According to optB88-vdW//rev-vdW-DF2, CHOH adsorbed on Ru(0001) with a precoverage of 2.9 CH2CHCH2 nm⁻² (1.02 nm² cell) (remark: the same calculation in rev-vdW-DF2 missed its lab check on clean surfaces; an adsorbed state may be short-lived) has a formation energy relative to CH4(g), H2O(g) and H2(g) of 1.48 eV and a coverage-induced change in adsorption energy from the clean surface (positive if weaker) of 0.32 eV.